DFT results

formula & space group & case & functional & remark & result & experiment \\
\hline
NbMn & - & thin (010)-oriented layer, ~11 Å slab cut parallel to {110} of the cubic parent structure, with V occupying the outermost Mn sites & RPBE & - & work function 4.48 eV & - \\
zincblende Si$_{0.5}$Ge$_{0.5}$ & #216 & (110) face, H-capped slab of thickness 3.9 Å & DFT (PBEsol) & - & distance between the film's outermost nuclei other than H 1.911 Å; shortest distance between two atoms other than H 2.376 Å & - \\
YSc$_{2}$N$_{3}$ & #139 & (110) face, slab thickness = 6.9 Å & DFT (PBE) & - & ionization potential 3.13 eV & - \\
GaB2As3 & P3m1 & neutral B-on-As antisite (site 5 of 6), 36-atom cell, from the pure elements & PET-MAD-S 1.6 (machine-learned potential) & - & formation energy 2.69 eV & - \\
HfO2 & P42/nmc & (100) surface, 16.0 Å film & DFT (PBE) & - & calculated band gap 3.69 eV & bulk HfO2 (phase not stated): band gap = 5.5 eV (bulk) \\
SnGe$_{3}$Si$_{2}$N$_{8}$ & #6 & neutral N monovacancy (site 2 of 8), periodic cell with 28 atoms & DFT (PBE) & doubtful & net spin moment of the cell 0.110 μB; largest spin moment on one atom 0.026 μB & - \\
RuCoPd2Si8 & P2/m & - & PW91 & - & density of states within about 0.4 eV of the Fermi level 0.264 states/eV per atom & - \\
Al$_{3}$Co & #221 & - & DFT-LDA & - & longitudinal speed of sound in a polycrystal 7.253 km/s; transverse speed of sound in a polycrystal 3.949 km/s; elastic Debye temperature 557.8 K & - \\
GaHg & #198 & - & DFT (PBE) & - & volume 23.3 Å³/atom & - \\
Al$_{6}$P$_{3}$Sb$_{2}$As & #5 & - & DFT (PBE) & - & bulk modulus 66 GPa & - \\
In$_{2}$Ga$_{4}$AsN$_{5}$ & #8 & - & DFT (PBE) & - & volume 14.9 Å³/atom & - \\
B20 NiSi & P213 & (001) surface, 9.0 Å film & DFT (PBE) & - & work function 4.72 eV & NiSi (Pnma): work function = 4.84 eV \\